Within PBE, a (111) film of Cu (about 10 Å thick) is found to have a density of electronic states g(E) within roughly 0.2 eV on either side of the Fermi level of 0.319 states/eV per atom.
Within optB88-vdW, a 2D sheet of IrAsI (space group P3m1) (layer count 4) is found to have a density of electronic states g(E) within roughly 0.2 eV on either side of the Fermi level of 0.660 states/eV per atom.
The (10-10) surface of hcp Ru (space group P63/mmc) (7.1 Å film) was studied in PBE, where its density of electronic states g(E) within roughly 0.2 eV on either side of the Fermi level equals 1.443 states/eV per atom.
Within r2SCAN, the CoRuSi2(001) surface (space group P21) (t_film = 4.6 Å) is found to have a density of electronic states g(E) within roughly 0.2 eV on either side of the Fermi level of 0.630 states/eV per atom.
Within revPBE, the tetragonal tungsten silicide(001) surface (space group I4/mmm) (t_film = 3.9 Å) is found to have a density of electronic states g(E) within roughly 0.2 eV on either side of the Fermi level of 1.088 states/eV per atom.
Within PBE, the SnSi(100) surface (space group Pmma) (8.6 Å thick hydrogen-passivated film) is found to have a density of electronic states g(E) within roughly 0.2 eV on either side of the Fermi level of 0.043 states/eV per atom and a surface energy referenced to the bulk and molecular H2 of 0.227 J m⁻².
Within PBEsol, the CuPt-ordered GaInSb2(11-20) surface (t_film = 6.6 Å) is found to have a density of electronic states g(E) within roughly 0.2 eV on either side of the Fermi level of 0.083 states/eV per atom.
the NiPdGeSi(010) surface (space group Pmc21) (t_film = 18.2 Å) was studied in PBE, where its density of electronic states g(E) within roughly 0.2 eV on either side of the Fermi level equals 0.381 states/eV per atom.
Within r²SCAN+rVV10, a 2D sheet of SnSiS2Te2 (space group Pm) (1 layer thick) is found to have a density of electronic states g(E) within roughly 0.2 eV on either side of the Fermi level of 0.294 states/eV per atom.
Within r²SCAN+rVV10, the (110) surface of FeCoB (space group Fmmm) (7.1 Å film) is found to have a density of electronic states g(E) within roughly 0.2 eV on either side of the Fermi level of 0.598 states/eV per atom, a spin polarisation of the electronic states near the Fermi level of -42.85 % and a maximum local spin moment of 2.953 μ_B.
the AuScGe(11-20) surface (space group P63mc) (t_film = 6.5 Å) was studied in r2SCAN, where its density of electronic states g(E) within roughly 0.2 eV on either side of the Fermi level equals 0.359 states/eV per atom.
the Bi2In2Eu(10-10) surface (space group P-3m1) (t_film = 4.6 Å) was studied in PBEsol (remark: doubtful), where its density of electronic states g(E) within roughly 0.2 eV on either side of the Fermi level equals 0.578 states/eV per atom and its spin polarisation of the electronic states near the Fermi level equals 66.00 %.
Within PBE+D3(BJ), a 2D sheet of Mo3Se4 (space group R-3m) (1 layer thick) is found to have a density of electronic states g(E) within roughly 0.2 eV on either side of the Fermi level of 0.581 states/eV per atom.
Within PBE, TiHfSi2 (space group Pmn21) is found to have a density of electronic states g(E) within roughly 0.2 eV on either side of the Fermi level of 0.270 states/eV per atom.
A 2D sheet of SnTiSSe3 (space group Pm) (layer count 2) was studied in PBE+D3(BJ), where its density of electronic states g(E) within roughly 0.2 eV on either side of the Fermi level equals 0.218 states/eV per atom.
the L12 FeNi3(111) surface (t_film = 4.1 Å) was studied in PBE, where its density of electronic states g(E) within roughly 0.2 eV on either side of the Fermi level equals 1.167 states/eV per atom and its maximum local spin moment equals 2.911 μ_B.
Within LDA, Ag (elemental silver) (remark: doubtful) is found to have a density of electronic states g(E) within roughly 0.2 eV on either side of the Fermi level of 0.264 states/eV per atom.
A (100) film of CoNiSi4 (about 8 Å thick ({110} on the underlying cubic axes), with Ru for the outermost Co) was studied in PBEsol, where its density of electronic states g(E) within roughly 0.2 eV on either side of the Fermi level equals 0.450 states/eV per atom.
A thin (0001)-oriented layer of Pb (metallic lead) (≈15 Å thick, Pb → Sn substitution at the outermost Pb sites) was studied in r2SCAN, where its density of electronic states g(E) within roughly 0.2 eV on either side of the Fermi level equals 0.628 states/eV per atom.
NbTiSi4 (space group Amm2) was studied in PBEsol, where its density of electronic states g(E) within roughly 0.2 eV on either side of the Fermi level equals 0.435 states/eV per atom.
Within LDA, a sheet of FeSe (space group P4/nmm) (2 layers) (remark: doubtful) is found to have a density of electronic states g(E) within roughly 0.2 eV on either side of the Fermi level of 0.733 states/eV per atom.
Within PBE, a sheet of SnGeH is found to have a density of electronic states g(E) within roughly 0.2 eV on either side of the Fermi level of 0.049 states/eV per atom.
A thin (001)-oriented layer of BiSn (≈10 Å thick, Sn → Zn substitution at the outermost Sn sites) was studied in r2SCAN (remark: doubtful), where its density of electronic states g(E) within roughly 0.2 eV on either side of the Fermi level equals 0.542 states/eV per atom.
Within PBEsol, the TiTa2C3(10-10) surface (space group P-3m1) (t_film = 10.8 Å) is found to have a density of electronic states g(E) within roughly 0.2 eV on either side of the Fermi level of 0.306 states/eV per atom.